Simulation summary

Q: What does DFT-r2SCAN give for an O atom (bonded to 2 Ga and 2 Zn; to 2 Ga and 1 Zn without the defect; 2.51 Å from the defect) at an O vacancy holding one H (charge -1; as H on metal; the missing O was bonded to 1 In, 1 Ga and 1 Zn; nearest metals In at 1.5 Å, Ga at 1.7 Å, Zn at 1.9 Å, Zn at 3.4 Å and Zn at 3.4 Å) in amorphous InGaZnO4 of low density (5.24 g/cm³) (remark: such values missed their lab check; a learned potential made the glass; metals trap two of the electrons, and in HSE06 such forms are almost never as stable as charge +1)?
A: The quadrupole coupling C_Q of ¹⁷O is 4.77 MHz and the field-gradient asymmetry η is 0.23.

Task: estimate the LAK on r²SCAN geometries result for an O atom (bonded to 3 Zn; to 4 Zn without the defect; 3.51 Å from the defect) at an O vacancy holding two H (charge 0; as two H on metals; the missing O was bonded to 3 In and 1 Zn; nearest metals In at 2.1 Å, Zn at 2.3 Å, In at 2.5 Å, In at 2.6 Å and Zn at 3.4 Å) in amorphous phase of In-Ga-Zn-O with 1:1:2 cation stoichiometry (remark: such values missed their lab check; a learned potential made the glass; includes a lasting rearrangement of the glass).
Answer: quadrupole coupling C_Q of ¹⁷O 3.44 MHz

Q: What does DFT-r2SCAN give for an O atom (bonded to 2 In, 1 Ga and 1 Zn at 1.87 to 2.24 Å) in amorphous phase of In-Ga-Zn-O with 2:1:2 cation stoichiometry (defect-free, quenched sample 4) (remark: such values missed their lab check; a learned potential made the glass)?
A: The quadrupole coupling C_Q of ¹⁷O is 2.67 MHz and the field-gradient asymmetry η is 0.24.

Q: What does r²SCAN with semicore states give for an O atom (bonded to 3 In at 2.08 to 2.19 Å) in amorphous In-Ga-Zn oxide (In:Ga:Zn = 10:1:1) (defect-free, quenched sample 3) (remark: such values missed their lab check; a learned potential made the glass)?
A: The quadrupole coupling C_Q of ¹⁷O is 5.83 MHz.